Calculations on a surface Ru atom (bonded to 6 Al and 4 Ru, and to N of the adsorbate; 0.2 Å above the adsorbate-free surface's top heavy atom) beside intact adsorbed tBuNH2 on clean RuAl(110) (surface coverage 1.00 nm⁻²) with RPBE ΔSCF on r2SCAN+rVV10 geometries (remark: its lab check passed, but had no case like this) yield a ΔEB(Ru 3d5/2) relative to the substrate line of 0.17 eV.